First-principles data

When Y substituting for Hf in o-HfO2 (space group Pca2_1, No. 29) (N↑ − N↓ equivalent to 2 μB at q = +1 and 1 μB at q = 0) is calculated with HISS (remark: the same atoms are lower as another defect; such barriers missed their lab check, and real ones can be far lower), the classical hole trapping barrier from configuration-coordinate potential energy curves, defect charge 0 before capture is 0.03 eV and the Marcus barrier height for hole trapping at the defect with charge 0 is 0.03 eV.